## Al₇BN₈ (space group #8), Bi atom occupying a B lattice site (Bi_B), an ordered alloy
r²SCAN results
remark: this charge state isn't settled
distance from the Bi atom to its nearest neighbour, N (charge -4): 2.28 Å
displacement of the Bi atom from the lattice site (charge -4): 0.04 Å